Au2Al, (110) film, about 8 Å thick
functional: DFT-PBEsol
average DOS within approximately ±0.2 eV of the Fermi level: 0.346 states/eV per atom